Calculated properties

According to r2SCAN meta-GGA, Mn2Ti6N9 (P-31m, trigonal) has a V/N of 10 Å^3/atom.
At the r2SCAN meta-GGA level, CaY3H6 (R-3m) shows a V/N of 14 Å^3/atom.
According to r2SCAN meta-GGA, Cr2CoGa (Immm, orthorhombic) has a V/N of 13 Å^3/atom.
At the r2SCAN meta-GGA level, Zr4C3 (Pm-3m) shows a ΔEf of -0.8 eV/atom.
At the r2SCAN+rVV10 level, CdFe2Te4 (I-4, tetragonal) shows a net magnetization of 0.0 μB per atom.
At the r2SCAN meta-GGA level, Mn3CoSi4(3-1-21) (R3, rhombohedral) shows a γ_surf of 1.8 J m-2.
At the r2SCAN+rVV10 level, Cu4WSe5 (Cm) shows a V/N of 21 Å^3/atom.
According to r2SCAN+rVV10, CdPb2As2 (R-3m, rhombohedral) has a V/N of 27 Å^3/atom.
At the r2SCAN+rVV10 level, BiHg3SeS3Br (P2_13, cubic) shows a theoretical minimum direct band gap of 2.16 eV.
At the HSE06 hybrid DFT level, Ca2CoO4 (P2_1/c, monoclinic) shows a theoretical energy band gap of 3.1 eV.
According to r2SCAN meta-GGA, HfZr2C (C222_1, orthorhombic) has a V/N of 19 Å^3/atom.
At the r2SCAN+rVV10 level, NiCu2GeP4 (P2_1, monoclinic) shows a density of 5.12 g/cm³, an energy above the convex hull of competing phases of 61 meV/atom, a cohesion energy of 4.11 eV/atom and a DOS at the Fermi level of 0.18 per eV per atom.